DFT results

[DD-RSH-CAM with spin-orbit coupling] LaNaO6Ti2 (space group Pmc21, No. 26): calculated band gap = 4.92 eV